{"formula": "bare Mo(110)", "case": "ordered monolayer of the carboxylic acid C12H24O3 (R-COOH → RCOO* + ½ H2, R = 11-hydroxyundecyl), 4.09 molecules per nm², 2 per cell", "xc": "rev-vdW-DF2", "remark": "this kind of calculation missed its lab check; such changes were mostly too negative; a carboxylate has bent over, and binds through its carbon too", "change in work function on coating [eV]": -1.32}
{"formula": "P-doped 4H-SiC (P6₃mc, 1.3×10²¹ cm⁻³, 2.78% of Si sites substituted)", "case": "neutral dopant in a periodic supercell, quasi-cubic site with 4 C neighbors, undoped r2SCAN lattice parameters, 3m site symmetry, without SOC", "xc": "HSE06 on r2SCAN geometries", "remark": "this method missed its lab check; another form is close in energy, and other methods may prefer it", "theoretical change in the band gap on doping (between the host-like band edges) [eV]": -0.041}